- thermal ALD of Ti5Si3 on Si/Ti-terminated Ti5Si3(0001) from Ti(CH3)2Cp2, then SiH3Cl, doses: 10 Pa for 2 s then 100 Pa for 10 s, with 5 s purges: a mean-field microkinetic model on r²SCAN+rVV10//rev-vdW-DF2 (worse than guessing on published processes) (remark: this model missed its lab check; the model has no sink for the precursor's carbon, so any that stays limits growth; no growth of Ti5Si3, with solid SiC favoured; that may be false, as this functional puts deposition too far uphill) net Si atom uptake per ALD cycle at 300 °C 0.00 atoms/nm², net Ti atom uptake per ALD cycle at 300 °C 0.00 atoms/nm², net Si atom uptake per ALD cycle at 400 °C 0.00 atoms/nm², net Ti atom uptake per ALD cycle at 400 °C 0.00 atoms/nm²